First-principles data

TaVO5 (Cmmm), at a pressure of 1.5 GPa by r2SCAN meta-GGA => a-axis length 7.267 Å, cell length b 9.095 Å, c-axis lattice parameter 7.166 Å, density ρ 4.374 g/cm³, mean nearest-neighbor separation 1.821 Å, d_min(O–first shell) 1.772 Å
Ga4PAs2Sb (Pmm2) by DFT (PBEsol) => a-axis length 4.046 Å, cell length b 4.047 Å, c-axis lattice parameter 11.41 Å, density ρ 5.167 g/cm³, mean nearest-neighbor separation 2.454 Å
HfMoN2 (P-6m2), +0.75% isotropic strain within the (0001) plane by DFT (PBEsol) => a-axis length 3.000 Å, c-axis lattice parameter 5.480 Å, density ρ 11.76 g/cm³, mean nearest-neighbor separation 2.187 Å, d_min(Hf–first shell) 2.254 Å, distance from Hf to its farthest first-shell neighbor 2.254 Å
Pd2TeSe3 (P21), -2.25% isotropic strain within the (010) plane by DFT (PBEsol) => a-axis length 6.126 Å, cell length b 6.445 Å, c-axis lattice parameter 6.138 Å, density ρ 7.915 g/cm³, mean nearest-neighbor separation 2.541 Å, d_min(Pd–first shell) 2.500 Å
corundum-type chromia, under uniaxial strain of +0.75% in the [11-20] direction by DFT (PBEsol) => a-axis length 4.845 Å, c-axis lattice parameter 13.69 Å, density ρ 5.417 g/cm³, mean nearest-neighbor separation 1.939 Å, d_min(O–first shell) 1.939 Å, distance from O to its farthest first-shell neighbor 1.999 Å [expt.: unstrained Cr2O3 (corundum, R-3c): a = 4.96, c = 13.59 Å, density 5.21 g/cm³]
LaScGe (I4/mmm) by DFT (PBEsol) => a-axis length 4.306 Å, c-axis lattice parameter 16.04 Å, density ρ 5.729 g/cm³, mean nearest-neighbor separation 2.980 Å
InAl5N6 (P3m1) by DFT (PBEsol) => a-axis length 3.175 Å, c-axis lattice parameter 15.46 Å, density ρ 4.108 g/cm³, mean nearest-neighbor separation 1.907 Å, d_min(N–first shell) 1.876 Å, distance from N to its farthest first-shell neighbor 2.059 Å
InGaAl2O6 (Cm) by DFT (PBE) => a-axis length 12.49 Å, cell length b 3.095 Å, c-axis lattice parameter 5.947 Å, density ρ 4.963 g/cm³, mean nearest-neighbor separation 1.866 Å, β (conventional cell) 103.2 deg